DFT results

| crystal | space group | system | functional | result |
|---|---|---|---|---|
| (100) MgCdSe<sub>2</sub> surface | No. 122 | - | r2SCAN+rVV10 | specific surface energy 0.73 J m⁻² |
| (210) SmRhBi surface | No. 62 | - | r2SCAN | specific surface energy 0.89 J m⁻² |
| Mg<sub>2</sub>CdS<sub>3</sub> | No. 36 | - | r2SCAN | E<sub>f</sub> -1.37 eV per atom |
| Sr<sub>2</sub>SiO<sub>4</sub> (strontium orthosilicate) | No. 62 | (301) surface plane | r2SCAN | VBM depth below vacuum 4.77 eV |